First-principles data

compound & symmetry & theory & net magnetization [μB per atom] \\
\hline
Ba$_{2}$Mo$_{3}$NbP$_{4}$ & P4$_{2}$/mcm & PBE & 0.0 \\
F$_{6}$IrRb$_{3}$ & P2$_{1}$/c & r2SCAN & 0.0 \\
Ge$_{3}$Np & P4/mmm & r2SCAN & 0.0 \\
Cl$_{5}$Cu$_{4}$Li & I$\bar{4}$ & r2SCAN+rVV10 & 0.0 \\
Ba$_{3}$O$_{4}$Ra & Pm$\bar{3}$m & r2SCAN & 0.0 \\
Co$_{4}$FeGe$_{2}$Mn & P4/mmm & r2SCAN & 1.4 \\
IrNa$_{2}$Sb$_{2}$Ta & P$\bar{4}$m2 & r2SCAN+rVV10 & 0.0 \\
H$_{2}$HfO$_{6}$P$_{2}$ & P$\bar{3}$m1 & r2SCAN & 0.0 \\
Au2InGa2Sn & P-4m2 & r2SCAN+rVV10 & 0.0 \\
AsNiTi & F$\bar{4}$3m & r2SCAN+rVV10 & 0.0 \\
BaGa$_{2}$Y & Pmmn & PBE & 0.0 \\
UFeB$_4$ & Cmmm & r2SCAN & 0.0 \\
I$_{2}$O$_{6}$Pd & P$\bar{1}$ & r2SCAN & 0.0 \\
vacancy-ordered double perovskite Cs2ZrBr6 & Fm-3m & rev-vdW-DF2 & 0.0 \\
Bi$_{2}$Th & P4/nmm & PBE & 0.0 \\
HfLaMo$_{3}$Ta$_{5}$ & Cmcm & r2SCAN & 0.0 \\